Calculated properties

DFT-LDA predicts that Cs2Mg2Zn6As3P3 [C2, #5] (remark: doubtful: it includes the strain energy of another functional's geometry) has an enthalpy of formation of -0.39 eV per atom.
HSE06 hybrid DFT predicts that La2AuZnSi2 [P-6m2] (remark: doubtful: it includes the strain energy of another functional's geometry) has an enthalpy of formation of -0.80 eV per atom.
SCAN+rVV10 predicts that Hf3Mn2Ir [P4/mmm] (remark: doubtful: it includes the strain energy of another functional's geometry) has an enthalpy of formation of -0.48 eV per atom.
r2SCAN+rVV10+SOC gives Ti3MoAl2 [P-3m1] (remark: doubtful: it includes the strain energy of another functional's geometry) an enthalpy of formation of -0.42 eV per atom.
PET-OMat-S (machine-learned potential) gives Ti8Fe6IrRh [I4/mmm, #139] an enthalpy of formation of -0.52 eV per atom.
r2SCAN+SOC predicts that La2Au4Zn2AlGa [C222, #21] has an enthalpy of formation of -0.72 eV per atom.
r2SCAN+D3(BJ) predicts that Zr2O2TeS [Imma, #74] has an enthalpy of formation of -2.61 eV per atom.
r2SCAN meta-GGA predicts that CsNaCd2Sb2 [P-3m1, #164] has an enthalpy of formation of -0.48 eV per atom.
PET-OMAD-S+D3(BJ) (machine-learned potential) predicts that InGaSe3 [P2_1/m, #11] has an enthalpy of formation of -0.41 eV per atom.
DFT (PBEsol) predicts that Sr2AgB2S6 [C2/m, #12] has an enthalpy of formation of -0.99 eV per atom.
PBEsol+D3 gives BaSr3O8 [Immm] (remark: doubtful: it includes the strain energy of another functional's geometry) an enthalpy of formation of -2.13 eV per atom.
DFT-LDA gives CsZnInP2 [C2/m, #12] (remark: doubtful: it includes the strain energy of another functional's geometry) an enthalpy of formation of -0.33 eV per atom.
r2SCAN-L predicts that Ag10AlCd [C2/m, #12] (remark: doubtful: it includes the strain energy of another functional's geometry) has an enthalpy of formation of -0.02 eV per atom.
HSE06 hybrid DFT predicts that LaTeO [Cmce, #64] (remark: doubtful: it includes the strain energy of another functional's geometry) has an enthalpy of formation of -2.55 eV per atom.
rMS-RPBEl predicts that PdTeI [P4_2/mmc, #131] (remark: doubtful: it includes the strain energy of another functional's geometry) has an enthalpy of formation of -0.34 eV per atom.
r2SCAN meta-GGA gives KLi2Au3P2 [R-3m] an enthalpy of formation of -0.46 eV per atom.
PET-OMat-S (machine-learned potential) predicts that Ti2GaN [R3m, #160] has an enthalpy of formation of -1.20 eV per atom.
DFT (PBEsol) predicts that Ti2W2CoPt3Si8 [C2/m, #12] has an enthalpy of formation of -0.48 eV per atom.
DFT (PBEsol) predicts that pseudobrookite-type Ga2TiO5 has an enthalpy of formation of -2.38 eV per atom.
r2SCAN+D3(BJ) predicts that a 2D slab of 3R-tungsten disulfide (1 layer) has an enthalpy of formation of -0.90 eV per atom.
r2SCAN meta-GGA predicts that Sc2VO5 [I-4, #82] has an enthalpy of formation of -3.41 eV per atom.
rVV10 gives a 2D slab of Zr2Se3Te [C2/m, #12] (1 layer) an enthalpy of formation of -1.09 eV per atom.
PET-MAD-S 1.6 (machine-learned potential) predicts that BaAgSeF [P4/nmm, #129] has an enthalpy of formation of -2.31 eV per atom.
DFT-LDA gives Na2TiO3 [C2/c, #15] (remark: doubtful: it includes the strain energy of another functional's geometry) an enthalpy of formation of -2.71 eV per atom. Measurements on Na2TiO3 (phase not stated) find a formation enthalpy of -1591.2 kJ/mol (298 K).
optB86b-vdW gives a 2D slab of Na2PtI6 [R-3, #148] (1 layer) (remark: doubtful: it includes the strain energy of another functional's geometry) an enthalpy of formation of -0.89 eV per atom.
PET-OMAD-S (machine-learned potential) gives PdCu3Ga3 [P6_3/m, #176] an enthalpy of formation of -0.25 eV per atom.
rVV10 predicts that At2BrCl5 [Cm, #8] has an enthalpy of formation of -0.53 eV per atom.
HSE06 hybrid DFT gives Ta16AgAu [C2/m] (remark: doubtful: it includes the strain energy of another functional's geometry) an enthalpy of formation of -0.01 eV per atom.
r2SCAN meta-GGA gives Co3Si [Cmcm, #63] an enthalpy of formation of -0.25 eV per atom.
HSE06 hybrid DFT predicts that CuIn3 [P2_1/m, #11] (remark: doubtful: it includes the strain energy of another functional's geometry) has an enthalpy of formation of 0.00 eV per atom.
DFT (PBEsol) gives Cs2Tl3I5 [C2/m] an enthalpy of formation of -1.11 eV per atom.
HSE06 hybrid DFT gives TiV3Ru8Ni4 [I4/mmm] an enthalpy of formation of -0.21 eV per atom.